DFT results

Within r²SCAN, a neutral As vacancy (site 1 of 6) in GaAl2As3 in Cm (36-atom cell) (remark: doubtful: the moment doesn't fit the electron count, so bands are partly filled on this k-mesh) is found to have a total spin magnetic moment of the cell of 0.533 Bohr magnetons and a largest atomic spin magnetic moment of 0.086 Bohr magnetons.
As replacing S (site 5 of 7) in W₂Mo₂S₇Te in P3m1 (site fraction 1/21) was studied in HSEsol (remark: doubtful), where its total spin magnetic moment of the cell equals 0.111 Bohr magnetons and its largest atomic spin magnetic moment equals 0.018 Bohr magnetons.
Within PBEsol, C replacing N (site 1 of 2) in β-silicon nitride (site fraction 1/16) is found to have a total spin magnetic moment of the cell of 1 Bohr magnetons and a largest atomic spin magnetic moment of 0.349 Bohr magnetons.
Mn replacing Cr in chromia (Cr₂O₃) in R3̄c (site fraction 1/16) was studied in PBEsol, where its total spin magnetic moment of the cell equals 1 Bohr magnetons.
Within HSEsol, Cs substituting for Ba in Ba2ZrRuO6 in P4/mmm (1 in 8) (remark: doubtful) is found to have a total spin magnetic moment of the cell of 9.223 Bohr magnetons.
Within PBE+D3, N substituting for O (site 3 of 8) in SnSiO4 in P21 (1 in 16) (remark: doubtful) is found to have a total spin magnetic moment of the cell of 1 Bohr magnetons.
Neutral Cu at an interstitial site in cesium hexafluorosilicate (Cs₂SiF₆) in Fm3̄m (36-atom simulation cell) was studied in PBEsol, where its total spin magnetic moment of the cell equals 0.998 Bohr magnetons and its largest atomic spin magnetic moment equals 0.317 Bohr magnetons.
Within LDA, a neutral N interstitial in Ge3N4 in P31c (28-atom cell) is found to have a total spin magnetic moment of the cell of 1 Bohr magnetons and a largest atomic spin magnetic moment of 0.332 Bohr magnetons.
A neutral P vacancy (site 3 of 8) in In3GaP4 in P3m1 (48-atom cell) was studied in r²SCAN (remark: doubtful: the moment doesn't fit the electron count, so bands are partly filled on this k-mesh), where its total spin magnetic moment of the cell equals 0.778 Bohr magnetons and its largest atomic spin magnetic moment equals 0.109 Bohr magnetons.
Sb substituting for S (next to 2 In and 1 Sn) in In4SnS8 in R3m (1 in 16) was studied in LDA (remark: doubtful), where its total spin magnetic moment of the cell equals 0.305 Bohr magnetons and its largest atomic spin magnetic moment equals 0.068 Bohr magnetons.
Within PBE, a neutral Se monovacancy (site 2 of 2) in Mn₆TeSe₅ in R32 (24-atom simulation cell) (remark: doubtful) is found to have a total spin magnetic moment of the cell of 0.191 Bohr magnetons and a largest atomic spin magnetic moment of 3.871 Bohr magnetons.
P substituting for Se (next to 3 Bi and 3 Sb) in BiSb3Se3Te3 in Cm (1 in 9) was studied in PBEsol+D3 (remark: doubtful), where its total spin magnetic moment of the cell equals 0.001 Bohr magnetons and its largest atomic spin magnetic moment equals 0.000 Bohr magnetons.
In replacing Si (site 2 of 2) in YSi₂NbO₈ in I4̄ (site fraction 1/4) was studied in PBEsol, where its total spin magnetic moment of the cell equals 1 Bohr magnetons and its largest atomic spin magnetic moment equals 0.221 Bohr magnetons.
A neutral Mo-on-Se antisite defect (next to 1 Mo and 2 W) in W₃MoS₅Se₃ in Pm (24-atom simulation cell) was studied in r²SCAN+rVV10, where its total spin magnetic moment of the cell equals 2 Bohr magnetons and its largest atomic spin magnetic moment equals 1.927 Bohr magnetons.
Within r²SCAN, a neutral In vacancy in GaIn3N4 in P-43m (32-atom cell) is found to have a total spin magnetic moment of the cell of 3 Bohr magnetons and a largest atomic spin magnetic moment of 0.520 Bohr magnetons.
Within LDA, a neutral P monovacancy (site 5 of 7) in InAl₆P₇ in Cm (42-atom simulation cell) (remark: doubtful) is found to have a total spin magnetic moment of the cell of 0.250 Bohr magnetons and a largest atomic spin magnetic moment of 0.018 Bohr magnetons.
Within LDA, Hg replacing Tl (next to 3 Se and 1 Tl) in Tl₂Ga₂Se₃Te in P3m1 (site fraction 1/8) (remark: doubtful) is found to have a total spin magnetic moment of the cell of 0.000 Bohr magnetons and a largest atomic spin magnetic moment of 0.000 Bohr magnetons.
N substituting for O (6-fold site) in Na3BiO4 in Cmmm (under -0.8% of biaxial strain in the (001) plane (on the ordered crystal's own axes), 25% N) was studied in PBE, where its total spin magnetic moment of the cell equals 1 Bohr magnetons and its largest atomic spin magnetic moment equals 0.522 Bohr magnetons.
N replacing O (next to 2 Ti) in tetragonal perovskite lead titanate (site fraction 1/18) was studied in LDA (remark: doubtful: the moment doesn't fit the electron count, so bands are partly filled on this k-mesh), where its total spin magnetic moment of the cell equals 0.699 Bohr magnetons and its largest atomic spin magnetic moment equals 0.420 Bohr magnetons.
Within LDA, In substituting for Si (4-fold site) in Ge3Si3N8 in Imm2 (1 in 6) (remark: doubtful) is found to have a total spin magnetic moment of the cell of 0.000 Bohr magnetons and a largest atomic spin magnetic moment of 0.000 Bohr magnetons.
Cd replacing In in In₂GaAlO₆ in P6̄m2 (site fraction 1/6) was studied in r²SCAN, where its total spin magnetic moment of the cell equals 1 Bohr magnetons and its largest atomic spin magnetic moment equals 0.098 Bohr magnetons.
Mn replacing Co in P2-sodium cobalt oxide in P6₃/mmc (site fraction 1/8) was studied in AM05 (remark: doubtful: the moment doesn't fit the electron count, so bands are partly filled on this k-mesh), where its total spin magnetic moment of the cell equals 2.144 Bohr magnetons and its largest atomic spin magnetic moment equals 2.363 Bohr magnetons.
A neutral Al vacancy (site 2 of 3) in GaAl3B2N6 in Cm (36-atom cell) was studied in r²SCAN, where its total spin magnetic moment of the cell equals 3 Bohr magnetons and its largest atomic spin magnetic moment equals 0.571 Bohr magnetons.
Zr replacing Sc (site 2 of 2) in LaSc₂BiO₆ in R3 (doped with 12.5% zirconium) was studied in revPBE, where its total spin magnetic moment of the cell equals 1 Bohr magnetons and its largest atomic spin magnetic moment equals 0.524 Bohr magnetons.
Zn replacing Al (next to 4 As) in Al₂PAs in R3m (site fraction 1/16) was studied in HSEsol (remark: doubtful), where its total spin magnetic moment of the cell equals 0.000 Bohr magnetons and its largest atomic spin magnetic moment equals 0.000 Bohr magnetons.
A neutral Hf vacancy (next to 6 S) in Hf3S4Se2 in P-3m1 (36-atom cell) was studied in PBE+D3(BJ) (remark: doubtful: the moment doesn't fit the electron count, so bands are partly filled on this k-mesh), where its total spin magnetic moment of the cell equals 1.875 Bohr magnetons and its largest atomic spin magnetic moment equals 0.189 Bohr magnetons.
Cr substituting for Mn in PbMnO4 in Cmmm (under -1.2% of biaxial strain in the (001) plane ({001} on the underlying tetragonal axes), 1 in 4) was studied in PBE, where its total spin magnetic moment of the cell equals 10.94 Bohr magnetons and its largest atomic spin magnetic moment equals 2.489 Bohr magnetons.
A neutral Na monovacancy in villiaumite (sodium fluoride) (32-atom simulation cell) was studied in PBEsol, where its total spin magnetic moment of the cell equals 1 Bohr magnetons and its largest atomic spin magnetic moment equals 0.084 Bohr magnetons.
Sb substituting for Si in thortveitite (Sc2Si2O7) in C2/m (1 in 6) was studied in PBEsol, where its total spin magnetic moment of the cell equals 0.999 Bohr magnetons and its largest atomic spin magnetic moment equals 0.197 Bohr magnetons.
A neutral Ga monovacancy in ScCu₂GaO₄ in P3̄m1 (32-atom simulation cell) was studied in r²SCAN, where its total spin magnetic moment of the cell equals 3 Bohr magnetons and its largest atomic spin magnetic moment equals 0.234 Bohr magnetons.
P substituting for S in W2SSe3 in P-3m1 (16.7% P) was studied in PBE (remark: doubtful), where its total spin magnetic moment of the cell equals 0.000 Bohr magnetons and its largest atomic spin magnetic moment equals 0.000 Bohr magnetons.
Se substituting for Cl in α-MgCl2 in R-3m (under +2% of biaxial strain in the (0001) plane, 6.25% Se) was studied in PBE+D3(BJ), where its total spin magnetic moment of the cell equals 1.003 Bohr magnetons and its largest atomic spin magnetic moment equals 0.474 Bohr magnetons.